DFT results

* amorphous InGaZnO4 (cooled at 3 K/ps), Zn atom (bonded to 3 O; to 4 O without the defect; 1.64 Å from the defect) at an O vacancy (charge 0; the missing O was bonded to 2 In and 1 Zn; nearest metals Zn at 1.6 Å, In at 1.9 Å, In at 1.9 Å, Ga at 3.3 Å and Zn at 3.6 Å): LAK on r2SCAN geometries (remark: such values missed their lab check; a learned potential made the glass) ⁶⁷Zn quadrupolar coupling constant C_Q 18.3 MHz